Simulation summary

A Si atom (bonded to 3 C and N) of intact adsorbed SiMe3(NMe2) on clean p(2×2)-reconstructed Si0.5Ge0.5(100) surface with asymmetric dimers (coverage 0.82 per nm²) was studied in r²SCAN+rVV10 (remark: one random arrangement of the alloy), where its minimum Si–C bond length equals 1.86 Å, its Si-C bond length (max) equals 1.87 Å, its d(Si–N) equals 1.86 Å and its height relative to the topmost heavy atom of the surface before adsorption equals 2.4 Å.